DFT results

With r²SCAN, we obtain for Ca₂HfPt₄Si₃ (space group P4̄m2, no. 115) a volume of 18 Å³ per atom.
Calculations on SmPtGe (space group Pmmn, no. 59) with r²SCAN yield a volume of 20 Å³ per atom.
With r²SCAN, we obtain for TaCoCuAl (space group F4̄3m, no. 216) a volume of 13 Å³ per atom.
With r²SCAN, we obtain for CaY₂Se₃ (space group P3̄m1, no. 164) a volume of 25 Å³ per atom.